Calculated properties

Within DFT-r2SCAN, Ho4B6O15 (No. 15) is found to have a distance between the nearest boron and oxygen atoms of 1.42 angstrom and a distance between the nearest holmium and oxygen atoms of 2.21 angstrom.
Within DFT-r2SCAN, Zr3Mn2Al (No. 123) is found to have a distance between the nearest zirconium and manganese atoms of 2.95 angstrom and a distance between the nearest zirconium and aluminum atoms of 2.98 angstrom.
LiPuCl5 (No. 15) was studied in r2SCAN+rVV10, where its distance between the nearest lithium and chlorine atoms equals 2.36 angstrom and its distance between the nearest plutonium and chlorine atoms equals 2.56 angstrom.
Within DFT-r2SCAN, Nb6Ir7Al16 (No. 225) is found to have a distance between the nearest iridium and aluminum atoms of 2.47 angstrom and a distance between the nearest niobium and aluminum atoms of 2.78 angstrom.
Within DFT-r2SCAN, Ca2AgAu4Ga3 (No. 115) is found to have a distance between the nearest gold and gallium atoms of 2.48 angstrom, a distance between the nearest silver and gold atoms of 2.72 angstrom and a distance between the nearest calcium and gold atoms of 3.26 angstrom.
Within DFT-r2SCAN, Rh5Pt4Ga4 (No. 87) is found to have a distance between the nearest rhodium and gallium atoms of 2.49 angstrom and a distance between the nearest platinum and gallium atoms of 2.55 angstrom.
Within DFT-r2SCAN, Ti4Rh2Zn3 (C2/m) is found to have a distance between the nearest titanium and rhodium atoms of 2.47 angstrom, a distance between the nearest titanium and zinc atoms of 2.67 angstrom and a distance between the nearest rhodium and zinc atoms of 2.71 angstrom.
Within r2SCAN+rVV10, NpI2Cl5 (No. 2) is found to have a distance between the nearest neptunium and chlorine atoms of 2.51 angstrom and a nearest-neighbour spacing d(I–I) of 2.69 angstrom.
Zr3Ti2Co4 (No. 12) was studied in DFT-r2SCAN, where its distance between the nearest titanium and cobalt atoms equals 2.38 angstrom, its nearest-neighbour spacing d(Co–Co) equals 2.41 angstrom and its distance between the nearest zirconium and cobalt atoms equals 2.55 angstrom.
Within DFT-r2SCAN, BaCuNpS4 (No. 11) is found to have a distance between the nearest copper and sulfur atoms of 2.25 angstrom, a distance between the nearest neptunium and sulfur atoms of 2.70 angstrom and a distance between the nearest barium and sulfur atoms of 3.10 angstrom.
Within DFT-r2SCAN, Ca2Ni2Cu (No. 71) is found to have a distance between the nearest nickel and copper atoms of 2.44 angstrom and a distance between the nearest calcium and nickel atoms of 2.93 angstrom.
Zr4Mn4Si7 (I4/mmm) was studied in DFT-r2SCAN, where its nearest-neighbour spacing d(Si–Si) equals 2.41 angstrom, its distance between the nearest manganese and silicon atoms equals 2.42 angstrom and its distance between the nearest zirconium and silicon atoms equals 2.76 angstrom.
C17H23Cl2N3O2Zn (No. 1) was studied in r2SCAN+rVV10, where its distance between the nearest hydrogen and carbon atoms equals 1.08 angstrom, its distance between the nearest nitrogen and carbon atoms equals 1.28 angstrom, its distance between the nearest carbon and oxygen atoms equals 1.33 angstrom, its distance between the nearest nitrogen and zinc atoms equals 2.09 angstrom and its distance between the nearest zinc and chlorine atoms equals 2.23 angstrom.
Tl3Nd2PmSe6 (No. 12) was studied in r2SCAN+rVV10, where its distance between the nearest promethium and selenium atoms equals 2.94 angstrom, its distance between the nearest neodymium and selenium atoms equals 2.96 angstrom and its distance between the nearest thallium and selenium atoms equals 3.30 angstrom.
Sr3Cr2NbO9 (No. 164) was studied in r2SCAN+U, where its distance between the nearest chromium and oxygen atoms equals 1.92 angstrom, its distance between the nearest niobium and oxygen atoms equals 1.97 angstrom and its distance between the nearest strontium and oxygen atoms equals 2.70 angstrom.
K2AuVSe4 (No. 70) was studied in r2SCAN+rVV10, where its distance between the nearest vanadium and selenium atoms equals 2.31 angstrom, its distance between the nearest gold and selenium atoms equals 2.57 angstrom and its distance between the nearest potassium and selenium atoms equals 3.31 angstrom.
Within DFT-r2SCAN, K2MoO2(P2O7) (C2/c) is found to have a distance between the nearest phosphorus and oxygen atoms of 1.49 angstrom, a distance between the nearest molybdenum and oxygen atoms of 1.70 angstrom and a distance between the nearest potassium and oxygen atoms of 2.67 angstrom.
Sc4PdGaAl2 (No. 166) was studied in DFT-r2SCAN, where its distance between the nearest scandium and aluminum atoms equals 2.87 angstrom, its distance between the nearest scandium and palladium atoms equals 2.90 angstrom and its distance between the nearest scandium and gallium atoms equals 2.91 angstrom.
VWCr14 (No. 65) was studied in DFT-r2SCAN, where its nearest-neighbour spacing d(Cr–Cr) equals 2.55 angstrom, its distance between the nearest vanadium and chromium atoms equals 2.57 angstrom and its distance between the nearest tungsten and chromium atoms equals 2.57 angstrom.
Within DFT-r2SCAN, ScPaMoO6 (P-31c) is found to have a distance between the nearest molybdenum and oxygen atoms of 2.03 angstrom, a distance between the nearest scandium and oxygen atoms of 2.16 angstrom and a distance between the nearest protactinium and oxygen atoms of 2.19 angstrom.
Within DFT-r2SCAN, La3MgCo (No. 221) is found to have a distance between the nearest lanthanum and cobalt atoms of 2.70 angstrom and a distance between the nearest lanthanum and magnesium atoms of 3.81 angstrom.
Within DFT-r2SCAN, PtInF7 (P21/c) is found to have a distance between the nearest platinum and fluorine atoms of 1.93 angstrom and a distance between the nearest indium and fluorine atoms of 2.08 angstrom.
CaAu5In2 (No. 71) was studied in DFT-r2SCAN, where its distance between the nearest gold and indium atoms equals 2.70 angstrom and its distance between the nearest calcium and gold atoms equals 3.14 angstrom.
Within DFT-r2SCAN, MgRhPt3 (No. 63) is found to have a distance between the nearest magnesium and platinum atoms of 2.70 angstrom and a distance between the nearest rhodium and platinum atoms of 2.72 angstrom.
Within DFT-r2SCAN, Ca2Au6Ge (No. 225) is found to have a distance between the nearest gold and germanium atoms of 2.52 angstrom and a distance between the nearest calcium and gold atoms of 3.23 angstrom.
Zr6PdSn2 (No. 189) was studied in DFT-r2SCAN, where its distance between the nearest zirconium and palladium atoms equals 2.71 angstrom and its distance between the nearest zirconium and tin atoms equals 3.03 angstrom.
Within DFT-r2SCAN, FeRh2Pt9 (No. 123) is found to have a distance between the nearest iron and platinum atoms of 2.72 angstrom, a nearest-neighbour spacing d(Pt–Pt) of 2.72 angstrom and a distance between the nearest rhodium and platinum atoms of 2.72 angstrom.
Within DFT-r2SCAN, MgZrAuIn (No. 47) is found to have a distance between the nearest magnesium and gold atoms of 2.99 angstrom and a distance between the nearest zirconium and indium atoms of 2.99 angstrom.
RbNdIn2I6 (No. 146) was studied in r2SCAN+rVV10, where its distance between the nearest neodymium and iodine atoms equals 3.10 angstrom, its distance between the nearest indium and iodine atoms equals 3.39 angstrom and its distance between the nearest rubidium and iodine atoms equals 3.54 angstrom.
Gd2CoSn4 (No. 38) was studied in DFT-r2SCAN, where its distance between the nearest cobalt and tin atoms equals 2.46 angstrom, its nearest-neighbour spacing d(Sn–Sn) equals 2.94 angstrom and its distance between the nearest gadolinium and tin atoms equals 3.22 angstrom.
Ba3CaPt (Pm-3m) was studied in DFT-r2SCAN, where its distance between the nearest barium and platinum atoms equals 3.14 angstrom and its distance between the nearest barium and calcium atoms equals 4.44 angstrom.
K4AsBr (No. 141) was studied in r2SCAN+rVV10, where its distance between the nearest potassium and arsenic atoms equals 3.31 angstrom and its distance between the nearest potassium and bromine atoms equals 3.46 angstrom.